crystal & case & theory & remark & result \\
\hline
aqueous cleavage of the Si-Si bond of SiH(OSiH3)(SiH3)-SiH3 (a cluster model of silicon's native oxide) by HF & associative attack at 1 molar etchant, with 3 more water molecules included explicitly & LC-ωPBE-D3(BJ)/SMD//B3LYP-D4 & this method missed its lab check & Gibbs free energy of the reactant complex relative to the separated reactants at 25 °C 31.2 kJ/mol; G_rel of the 1st TS (Si–F formation with 2-fold H transfer, 25 °C, separated reactants as reference) 52.2 kJ/mol; free energy of the adduct intermediate relative to the isolated reactants at 25 °C 44.2 kJ/mol; G_rel of TS2 (Si–Si scission + 2 H transfers, 25 °C, zero at isolated reactants) 100.1 kJ/mol; ΔG of the product complex vs. separated reactants (25 °C) -66.9 kJ/mol \\
cleavage of the Si–N bond of the silicon nitride cluster model Si(NHSiH3)3-NH2 by HCl in aqueous solution & 3 additional explicit water molecules, 1 M preassociated etchant, associative pathway & ωB97M-V/C-PCM//B3LYP-D4 & this method missed its lab check & Gibbs free energy of the reactant complex relative to the separated reactants at 25 °C -40.4 kJ/mol; Gibbs energy of activation Δ‡G for TS1 measured from the isolated reactants (formation of the Si-Cl bond, 25 °C) 13.3 kJ/mol; free energy of the adduct intermediate relative to the isolated reactants at 25 °C -0.3 kJ/mol; ΔG of TS2 vs. separated reactants (Si–N cleavage, 25 °C) 24.4 kJ/mol; ΔG of the product complex vs. separated reactants (25 °C) 0.4 kJ/mol \\
aqueous cleavage of the In-O bond of In(OH)2(H2O)-OSn(OH)3 (a cluster model of an oxide of In, Ga, Zn or Sn, such as IGZO or ITO) by HF2⁻ & extra explicit waters: 3, etchant: 1 M, path: new group binds to the metal first & ωB97M-V/SMD//B3LYP-D4 & this method missed its lab check; includes the metal's uptake of water; the metal may hold too few waters; forms with a further bridge, which can be much lower, were left out & Gibbs free energy of the reactant complex relative to the separated reactants at 25 °C -67.5 kJ/mol; Gibbs energy of activation Δ‡G for TS1 measured from the isolated reactants (formation of the In-F bond, 25 °C) -44.7 kJ/mol; Gibbs energy change at 25 °C from the separated reactants to the first intermediate (bond uncleaved, metal bearing a new group other than water) -107.6 kJ/mol; free energy of the second transition state (formation of the In–F bond) relative to the isolated reactants at 25 °C -74.9 kJ/mol; relative Gibbs energy ΔG of INT2 (bond uncleaved, incoming non-water group bound to the metal, 25 °C, separated reactants as zero) -110.5 kJ/mol; ΔG of the product complex vs. separated reactants (25 °C) -77.7 kJ/mol \\
the aqueous cleavage of the Si-O bond of Si(CH3)2(OH)-OSi(OH)3 (a cluster model of a low-k organosilicate) by water (helped by H3PO4) & 3 further explicit waters, etchant at 1 mol/L, associative path & ωB97M-V/SMD//B3LYP-D4 & this method missed its lab check & Gibbs free energy of the reactant complex relative to the separated reactants at 25 °C 14.8 kJ/mol; free energy of the adduct intermediate relative to the isolated reactants at 25 °C 100.3 kJ/mol; ΔG of the product complex vs. separated reactants (25 °C) 25.1 kJ/mol \\
the aqueous oxidation of the Si-H bond of SiH(SiH3)2-H (a cluster model of silicon) by H2O2 & 3 further explicit waters, etchant at 1 mol/L, multistep oxidation & PBE0-D3(BJ)/SMD//B3LYP-D4 & this method missed its lab check & Gibbs free energy of the reactant complex relative to the separated reactants at 25 °C 30.1 kJ/mol; free energy of the adduct intermediate relative to the isolated reactants at 25 °C 103.6 kJ/mol; ΔG‡ of TS2 measured from the separated reactants at 25 °C (H–O formation with Si–H and O–O scission) 132.1 kJ/mol; ΔG of the product complex vs. separated reactants (25 °C) -382.8 kJ/mol \\
splitting of Ge(GeH3)(SiH3)(OH)-GeH3 (a cluster standing in for SiGe) at its Ge-Ge bond by HF in water & 3 additional explicit water molecules, 1 M etchant, direct pathway without adduct formation & r2SCAN-D4/SMD//B3LYP-D4 & this method missed its lab check & Gibbs free energy of the reactant complex relative to the separated reactants at 25 °C 14.8 kJ/mol; Gibbs energy of activation Δ‡G at 25 °C referenced to the separated reactants (Ge–F bond making, Ge–Ge bond breaking, 2 hydrogen transfers) 126.4 kJ/mol; ΔG of the product complex vs. separated reactants (25 °C) 11.6 kJ/mol \\
H3O⁺-promoted acid hydrolysis of the Si-Cl bond of the halogen-etched Si model cluster Si(SiH3)3-Cl in water & associative attack at 1 molar etchant, with 3 more water molecules included explicitly & ωB97M-V/SMD//B3LYP-D4 & this method missed its lab check; probably too high, as the hydronium must stay beside the bond & Gibbs free energy of the reactant complex relative to the separated reactants at 25 °C 32.4 kJ/mol; free energy of the adduct intermediate relative to the isolated reactants at 25 °C 59.6 kJ/mol; G(TS2) − G(separated reactants) for Si–Cl bond breaking with H transfer at 25 °C 78.2 kJ/mol; ΔG of the product complex vs. separated reactants (25 °C) 63.9 kJ/mol \\
the aqueous cleavage of the Si-O bond of Si(OH)2-O in the ring Si(OH)2O(SiH2O)3 (a cluster model of SiO2) by HF with H3O⁺ & 3 further explicit waters, etchant at 1 mol/L, its parts already together, associative path & LC-ωPBE-D3(BJ)/SMD//B3LYP-D4 & this method missed its lab check & Gibbs free energy of the reactant complex relative to the separated reactants at 25 °C 24.8 kJ/mol; G_rel of the 1st TS (Si–F formation with 3-fold H transfer, 25 °C, separated reactants as reference) 64.7 kJ/mol; free energy of the adduct intermediate relative to the isolated reactants at 25 °C 31.4 kJ/mol; ΔG(TS2, Si–O cleavage + 2 H transfers) vs. separated reactants at 25 °C 54.4 kJ/mol; ΔG of the product complex vs. separated reactants (25 °C) 21.8 kJ/mol \\
H3O⁺-assisted Si–O bond cleavage by H3PO4 in the low-k organosilicate cluster model Si(CH3)(OH)2-OSiH3 in aqueous solution & 3 additional explicit water molecules, 1 M preassociated etchant, associative pathway & LC-ωPBE-D3(BJ)/SMD//B3LYP-D4 & this method missed its lab check & Gibbs free energy of the reactant complex relative to the separated reactants at 25 °C 8.5 kJ/mol; ΔG at 25 °C from the separated reactants to the first transition state (Si–O bond formation with hydrogen transfer) 72.6 kJ/mol; free energy of the adduct intermediate relative to the isolated reactants at 25 °C 66.5 kJ/mol; G(TS2) − G(separated reactants) for Si–O bond breaking with H transfer at 25 °C 69.1 kJ/mol; ΔG of the product complex vs. separated reactants (25 °C) 29.7 kJ/mol \\
aqueous cleavage of the Zn-O bond of Zn(OH)(H2O)2-OZn(OH)(H2O)2 (a cluster model of an oxide of In, Ga, Zn or Sn, such as IGZO or ITO) by F⁻ & extra explicit waters: 3, etchant: 1 M, path: new group binds to the metal first & ωB97M-V/C-PCM//B3LYP-D4 & this method missed its lab check; includes the metal's uptake of water; the metal may hold too few waters; forms with a further bridge, which can be much lower, were left out & Gibbs free energy of the reactant complex relative to the separated reactants at 25 °C -14.7 kJ/mol; Gibbs energy of activation Δ‡G for TS1 measured from the isolated reactants (formation of the Zn-F bond, 25 °C) 5.0 kJ/mol; relative Gibbs energy ΔG of the intermediate (bond uncleaved, incoming non-water group bound to the metal, 25 °C, separated reactants as zero) -27.0 kJ/mol; ΔG of TS2 vs. separated reactants (Zn–O cleavage, 25 °C) 9.2 kJ/mol; ΔG of the product complex vs. separated reactants (25 °C) -0.8 kJ/mol \\
the aqueous cleavage of the Si-Si bond of SiH(SiH3)F-SiH3 (a cluster model of silicon) by OH⁻ & 3 further explicit waters, etchant at 1 mol/L, associative path & PBE0-D3(BJ)/SMD//B3LYP-D4 & this method missed its lab check & Gibbs free energy of the reactant complex relative to the separated reactants at 25 °C 38.4 kJ/mol; G(first intermediate, adduct) − G(separated reactants) at 25 °C -9.8 kJ/mol; free energy of the second transition state (Si–Si bond breaking) with respect to the isolated reactants at 25 °C 10.0 kJ/mol; ΔG(separated reactants → Int2) at 25 °C, with the bond cleaved and a new substituent on the central atom 3.3 kJ/mol; ΔG of the product complex vs. separated reactants (25 °C) -93.8 kJ/mol \\
aqueous cleavage of the Ge-N bond of Ge(OH)3-NHGeH3 (a cluster model of germanium oxynitride) by HF with H3O⁺ & 3 additional explicit water molecules, 1 M preassociated etchant, associative pathway & r2SCAN-D4/SMD//B3LYP-D4 & this method missed its lab check & Gibbs free energy of the reactant complex relative to the separated reactants at 25 °C -23.4 kJ/mol; ΔG at 25 °C from the separated reactants to the first transition state (Ge–F bond formation with hydrogen transfer) -19.1 kJ/mol; free energy of the adduct intermediate relative to the isolated reactants at 25 °C -56.1 kJ/mol; ΔG of TS2 vs. separated reactants (Ge–N cleavage, 25 °C) 1.2 kJ/mol; ΔG of the product complex vs. separated reactants (25 °C) -65.1 kJ/mol \\
the aqueous cleavage of the Si-N bond of Si(NH2)3-N(SiH3)2 (a cluster model of silicon nitride) by water (helped by HF) & 3 further explicit waters, etchant at 1 mol/L, associative path & PBE0-D3(BJ)/SMD//B3LYP-D4 & this method missed its lab check & Gibbs free energy of the reactant complex relative to the separated reactants at 25 °C -5.8 kJ/mol; Gibbs energy of activation Δ‡G for TS1 measured from the isolated reactants (formation of the Si-O bond, 25 °C) 29.5 kJ/mol; G(first intermediate, adduct) − G(separated reactants) at 25 °C -1.1 kJ/mol; ΔG(separated reactants → TS2) at 25 °C with 2 H transfers in TS2 6.7 kJ/mol; relative free energy at 25 °C of the adduct formed as the second intermediate, with the sum of the isolated reactants set to zero 0.5 kJ/mol; ΔG(separated reactants → TS3) at 25 °C with 2 H transfers in TS3 7.0 kJ/mol \\
Si-O cleavage in Si(OH)3-OPO(OH)2 (cluster model of PSG, etchant: H3PO4, solvent: water) & associative attack at 1 molar etchant, with 3 more water molecules included explicitly & PBE0-D3(BJ)/SMD//B3LYP-D4 & this method missed its lab check & Gibbs free energy of the reactant complex relative to the separated reactants at 25 °C -20.4 kJ/mol; Gibbs energy of activation Δ‡G for TS1 measured from the isolated reactants (formation of the Si-O bond, 25 °C) 13.1 kJ/mol; free energy of the adduct intermediate relative to the isolated reactants at 25 °C 7.8 kJ/mol; ΔG of TS2 vs. separated reactants (Si–O cleavage, 25 °C) 15.7 kJ/mol; ΔG of the product complex vs. separated reactants (25 °C) -14.7 kJ/mol \\
the aqueous cleavage of the Si-H bond of SiH(SiH3)2-H (a cluster model of silicon) by HF2⁻ & 1 further explicit water, etchant at 1 mol/L, associative path & r2SCAN-D4/SMD//B3LYP-D4 & this method missed its lab check; with so few waters the separated reactants lie too high, so the etchant seems too reactive & Gibbs free energy of the reactant complex relative to the separated reactants at 25 °C 32.4 kJ/mol; Gibbs energy of activation Δ‡G for TS1 measured from the isolated reactants (formation of the Si-F bond, 25 °C) 65.3 kJ/mol; free energy of the adduct intermediate relative to the isolated reactants at 25 °C 60.8 kJ/mol; Gibbs energy of the second transition state relative to the separated reactants (Si-F forms, Si-H breaks and H transfer, 25 °C) 87.2 kJ/mol; ΔG of the product complex vs. separated reactants (25 °C) -42.7 kJ/mol \\
Si-O bond breaking by HF2⁻(aq) in SiO2 modeled as a Si(OH)3-OSiH3 cluster & associative attack at 1 molar etchant, with 3 more water molecules included explicitly & ωB97M-V/SMD//B3LYP-D4 & this method missed its lab check & Gibbs free energy of the reactant complex relative to the separated reactants at 25 °C 18.8 kJ/mol; ΔG at 25 °C from the separated reactants to the first transition state (Si–F bond formation with hydrogen transfer) 44.5 kJ/mol; free energy of the adduct intermediate relative to the isolated reactants at 25 °C 29.7 kJ/mol; G(TS2) − G(separated reactants) for Si–O bond breaking with H transfer at 25 °C 39.1 kJ/mol; ΔG of the product complex vs. separated reactants (25 °C) 7.1 kJ/mol \\
aqueous oxidation of the Si-H bond of Si(OSiH3)2(SiH3)-H (a cluster model of silicon's native oxide) by peracetic acid & extra explicit H2O: 3, etchant: 1 mol/L, reaction type: multistep oxidation & r2SCAN-D4/SMD//B3LYP-D4 & this method missed its lab check & Gibbs free energy of the reactant complex relative to the separated reactants at 25 °C 27.3 kJ/mol; G_rel of the 1st TS (Si–O formation with 2-fold H transfer, 25 °C, separated reactants as reference) 56.0 kJ/mol; free energy of the adduct intermediate relative to the isolated reactants at 25 °C 53.4 kJ/mol; relative Gibbs energy of TS2 at 25 °C (forming H-O, breaking Si-H and O-O, transferring H, separated reactants = 0) 55.5 kJ/mol; ΔG of the product complex vs. separated reactants (25 °C) -431.6 kJ/mol \\
the aqueous cleavage of the Si-O bond of Si(OSiH3)F2-OSiH3 (a cluster model of SiO2) by acid hydrolysis with H3O⁺ & 3 further explicit waters, etchant at 1 mol/L, associative path & LC-ωPBE-D3(BJ)/SMD//B3LYP-D4 & this method missed its lab check; probably too high, as the hydronium must stay beside the bond & Gibbs free energy of the reactant complex relative to the separated reactants at 25 °C 39.6 kJ/mol; Gibbs energy of activation Δ‡G for TS1 measured from the isolated reactants (formation of the Si-O bond, 25 °C) 76.2 kJ/mol; G(first intermediate, adduct) − G(separated reactants) at 25 °C 69.8 kJ/mol; G(TS2) − G(separated reactants) for H transfer at 25 °C 76.9 kJ/mol; relative free energy at 25 °C of the adduct formed as the second intermediate, with the sum of the isolated reactants set to zero 76.3 kJ/mol; G_rel of the 3rd intermediate (adduct, T = 25 °C, zero at isolated reactants) 76.1 kJ/mol \\
aqueous cleavage of the In-O bond of In(OH)2(H2O)-OZn(OH)(H2O)2 (a cluster model of an oxide of In, Ga, Zn or Sn, such as IGZO or ITO) by acid hydrolysis with H3O⁺ & hydrolytic pathway, 1 M etchant, 3 added explicit waters & ωB97M-V/C-PCM//B3LYP-D4 & this method missed its lab check; includes the metal's uptake of water; the metal may hold too few waters; forms with a further bridge, which can be much lower, were left out & Gibbs free energy of the reactant complex relative to the separated reactants at 25 °C -61.7 kJ/mol; Gibbs free energy of activation for In–O bond cleavage at 25 °C relative to the separated reactants -7.0 kJ/mol; ΔG of the product complex vs. separated reactants (25 °C) -23.4 kJ/mol \\
Si cluster model SiH(SiH3)2-H undergoing Si-H oxidation by HOCl in water & one-step oxidation, [etchant] = 1 M, 3 extra explicit H2O & PBE0-D3(BJ)/SMD//B3LYP-D4 & this method missed its lab check & Gibbs free energy of the reactant complex relative to the separated reactants at 25 °C 30.3 kJ/mol; Gibbs energy of the transition state relative to the separated reactants (Si-O forms, H-O forms, Si-H breaks, O-Cl breaks and 2 H transfers, 25 °C) 114.1 kJ/mol; ΔG of the product complex vs. separated reactants (25 °C) -323.1 kJ/mol \\
Ti-N bond-breaking reaction in wet etching of an oxidized titanium nitride surface (modeled as the cluster Ti(OH)3-NH2) by aqueous HCl & microsolvated by 3 additional H2O, c(preassociated etchant) = 1 mol/L, entering ligand first adds to the metal center & r2SCAN-D4/SMD//B3LYP-D4 & this method missed its lab check; includes the metal's uptake of water; the metal may hold too few waters & Gibbs free energy of the reactant complex relative to the separated reactants at 25 °C -47.5 kJ/mol; Gibbs energy of activation Δ‡G for TS1 measured from the isolated reactants (formation of the Ti-Cl bond, 25 °C) 59.8 kJ/mol; Gibbs energy change at 25 °C from the separated reactants to the first intermediate (bond uncleaved, metal bearing a new group other than water) 44.4 kJ/mol; ΔG(separated reactants → TS2) at 25 °C with 2 H transfers in TS2 41.6 kJ/mol; relative Gibbs energy ΔG of INT2 (bond uncleaved, incoming non-water group bound to the metal, 25 °C, separated reactants as zero) -39.4 kJ/mol; Gibbs free energy of TS3 (Ti-N bond cleavage) relative to the separated reactants at 25 °C -7.9 kJ/mol \\
aqueous In-O scission with F⁻ as the etching species (In(OH)F(H2O)-OIn(OH)2(H2O) cluster for In2O3) & extra explicit waters: 3, etchant: 1 M, path: new group binds to the metal first & r2SCAN-D4/SMD//B3LYP-D4 & this method missed its lab check; includes the metal's uptake of water; the metal may hold too few waters; forms with a further bridge, which can be much lower, were left out & Gibbs free energy of the reactant complex relative to the separated reactants at 25 °C -55.0 kJ/mol; Gibbs energy of activation Δ‡G for TS1 measured from the isolated reactants (formation of the In-F bond, 25 °C) -29.7 kJ/mol; relative Gibbs energy ΔG of the intermediate (bond uncleaved, incoming non-water group bound to the metal, 25 °C, separated reactants as zero) -66.2 kJ/mol; ΔG of the product complex vs. separated reactants (25 °C) -33.2 kJ/mol \\
the aqueous cleavage of the Ge-O bond of GeH2(SiH3)-OH (a cluster model of SiGe) by H2O2 (keeping its O-O bond) & 3 further explicit waters, etchant at 1 mol/L, associative path & ωB97M-V/SMD//B3LYP-D4 & this method missed its lab check & Gibbs free energy of the reactant complex relative to the separated reactants at 25 °C 21.2 kJ/mol; G_rel of the 1st TS (Ge–O formation with 2-fold H transfer, 25 °C, separated reactants as reference) 91.6 kJ/mol; free energy of the adduct intermediate relative to the isolated reactants at 25 °C 90.8 kJ/mol; ΔG(TS2, Ge–O cleavage + 2 H transfers) vs. separated reactants at 25 °C 93.6 kJ/mol; ΔG of the product complex vs. separated reactants (25 °C) 21.8 kJ/mol \\
aqueous Ti(OH)3-OTi(OH)3 + HF reaction (Ti–O cleavage, TiO2 cluster model) & extra explicit waters: 3, etchant: 1 M, path: new group binds to the metal first & r2SCAN-D4/SMD//B3LYP-D4 & this method missed its lab check; includes the metal's uptake of water; the metal may hold too few waters; forms with a further bridge, which can be much lower, were left out & Gibbs free energy of the reactant complex relative to the separated reactants at 25 °C 5.3 kJ/mol; Gibbs energy change at 25 °C from the separated reactants to the first intermediate (bond uncleaved, metal bearing a new group other than water) -32.0 kJ/mol; ΔG(separated reactants → TS2) at 25 °C with 3 H transfers in TS2 10.3 kJ/mol; relative Gibbs energy ΔG of INT2 (bond uncleaved, incoming non-water group bound to the metal, 25 °C, separated reactants as zero) 4.1 kJ/mol; Gibbs free energy of TS3 (Ti-O bond cleavage) relative to the separated reactants at 25 °C 10.8 kJ/mol; ΔG of the product complex vs. separated reactants (25 °C) 1.0 kJ/mol \\
rupture of the Si–N linkage upon HF2⁻ attack on SiH(OH)2–NHSiH3 (a molecular model of silicon nitride) in aqueous media & associative attack at 1 molar etchant, with 3 more water molecules included explicitly & DLPNO-CCSD(T)/CBS//B3LYP-D4 plus ωB97M-V/SMD solvation & this method missed its lab check & Gibbs free energy of the reactant complex relative to the separated reactants at 25 °C 17.0 kJ/mol; Gibbs energy of activation Δ‡G for TS1 measured from the isolated reactants (formation of the Si-F bond, 25 °C) 51.4 kJ/mol; G(first intermediate, adduct) − G(separated reactants) at 25 °C 34.2 kJ/mol; ΔG(separated reactants → TS2) at 25 °C with 2 H transfers in TS2 65.4 kJ/mol; relative free energy at 25 °C of the adduct formed as the second intermediate, with the sum of the isolated reactants set to zero -0.2 kJ/mol; ΔG of the product complex vs. separated reactants (25 °C) -21.0 kJ/mol \\
hydrolysis of the Si-Si bond in SiH(SiH3)F-SiH3 (a cluster model of silicon) in aqueous solution & in neat water with 3 additional explicit waters, associative route & DLPNO-CCSD(T)/CBS//B3LYP-D4 plus ωB97M-V/SMD solvation & this method missed its lab check & Gibbs free energy of the reactant complex relative to the separated reactants at 25 °C 22.0 kJ/mol; free energy of the adduct intermediate relative to the isolated reactants at 25 °C 89.7 kJ/mol; G_rel of TS2 (Si–Si scission + 2 H transfers, 25 °C, zero at isolated reactants) 108.4 kJ/mol; ΔG of the product complex vs. separated reactants (25 °C) -77.5 kJ/mol \\
reaction in which solvent water hydrolyzes the Hf–N bond of a Hf(OH)3-NHHf(OH)3 cluster mimicking an oxidized hafnium nitride surface & model with 3 extra explicit waters, bond hydrolysis in pure water & ωB97M-V/SMD//B3LYP-D4 & this method missed its lab check; includes the metal's uptake of water; the metal may hold too few waters; forms with a further bridge, which can be much lower, were left out & Gibbs free energy of the reactant complex relative to the separated reactants at 25 °C -149.4 kJ/mol; Gibbs free energy of activation for Hf–N bond cleavage at 25 °C relative to the separated reactants -99.4 kJ/mol; ΔG of the product complex vs. separated reactants (25 °C) -199.0 kJ/mol \\
Si-Ge bond breaking by OH⁻(aq) in SiGe modeled as a SiH2F-GeH3 cluster & associative attack at 1 molar etchant, with 3 more water molecules included explicitly & PBE0-D3(BJ)/SMD//B3LYP-D4 & this method missed its lab check & Gibbs free energy of the reactant complex relative to the separated reactants at 25 °C 34.3 kJ/mol; G(first intermediate, adduct) − G(separated reactants) at 25 °C -15.1 kJ/mol; ΔG of TS2 vs. separated reactants (Si–Ge cleavage, 25 °C) -12.6 kJ/mol; ΔG(separated reactants → Int2) at 25 °C, with the bond cleaved and a new substituent on the central atom -24.7 kJ/mol; Gibbs free energy of TS3 (H transfer) relative to the separated reactants at 25 °C -22.5 kJ/mol; ΔG of the product complex vs. separated reactants (25 °C) -88.9 kJ/mol \\
the aqueous cleavage of the Si-N bond of Si(SiH3)(NH2)2-NHSiH3 (a cluster model of silicon-rich nitride) by HF & 3 further explicit waters, etchant at 1 mol/L, associative path & r2SCAN-D4/SMD//B3LYP-D4 & this method missed its lab check & Gibbs free energy of the reactant complex relative to the separated reactants at 25 °C 1.4 kJ/mol; G(first intermediate, adduct) − G(separated reactants) at 25 °C -49.1 kJ/mol; relative free energy at 25 °C of the adduct formed as the second intermediate, with the sum of the isolated reactants set to zero -11.3 kJ/mol; Gibbs free energy of TS3 (Si-O bond formation) relative to the separated reactants at 25 °C 16.1 kJ/mol; G_rel of the 3rd intermediate (adduct, T = 25 °C, zero at isolated reactants) -50.5 kJ/mol; ΔG(INT4) vs. separated reactants (adduct, 25 °C) -22.5 kJ/mol \\
rupture of the Si–N linkage upon HF2⁻ attack on SiF3–N(SiH3)2 (a molecular model of silicon nitride) in aqueous media & associative attack at 1 molar etchant, with 3 more water molecules included explicitly & r2SCAN-D4/SMD//B3LYP-D4 & this method missed its lab check & Gibbs free energy of the reactant complex relative to the separated reactants at 25 °C 25.4 kJ/mol; G(first intermediate, adduct) − G(separated reactants) at 25 °C -24.1 kJ/mol; ΔG_TS2 (Si-F bond forming + H transfer, T = 25 °C, relative to the free reactants) -2.1 kJ/mol; relative free energy at 25 °C of the adduct formed as the second intermediate, with the sum of the isolated reactants set to zero -19.4 kJ/mol; ΔG(separated reactants → TS3) at 25 °C with 2 H transfers in TS3 -17.9 kJ/mol; G_rel of the 3rd intermediate (adduct, T = 25 °C, zero at isolated reactants) -68.0 kJ/mol \\
the aqueous cleavage of the Si-Si bond of Si(SiH3)2(OH)-SiH3 (a cluster model of silicon) by water & 3 further explicit waters, in pure water, associative path & PBE0-D3(BJ)/SMD//B3LYP-D4 & this method missed its lab check & Gibbs free energy of the reactant complex relative to the separated reactants at 25 °C 6.3 kJ/mol; G_rel of the 1st TS (Si–O formation with 2-fold H transfer, 25 °C, separated reactants as reference) 85.8 kJ/mol; free energy of the adduct intermediate relative to the isolated reactants at 25 °C 86.6 kJ/mol; G_rel of TS2 (Si–Si scission + 2 H transfers, 25 °C, zero at isolated reactants) 104.5 kJ/mol; ΔG of the product complex vs. separated reactants (25 °C) -56.2 kJ/mol \\
Si–O bond breaking in Si(OH)3-OSn(OH)3 (a cluster representing tin silicate) via H3O⁺-assisted hydrolysis in water & associative attack at 1 molar etchant, with 3 more water molecules included explicitly & PBE0-D3(BJ)/SMD//B3LYP-D4 & this method missed its lab check; includes the metal's uptake of water; the metal may hold too few waters; forms with a further bridge, which can be much lower, were left out & Gibbs free energy of the reactant complex relative to the separated reactants at 25 °C -34.2 kJ/mol; Gibbs energy of activation Δ‡G for TS1 measured from the isolated reactants (formation of the Si-O bond, 25 °C) 29.8 kJ/mol; G(first intermediate, adduct) − G(separated reactants) at 25 °C 27.9 kJ/mol; G(TS2) − G(separated reactants) for H transfer at 25 °C 27.1 kJ/mol; relative free energy at 25 °C of the adduct formed as the second intermediate, with the sum of the isolated reactants set to zero 15.3 kJ/mol; Gibbs free energy of TS3 (Si-O bond cleavage) relative to the separated reactants at 25 °C 23.8 kJ/mol \\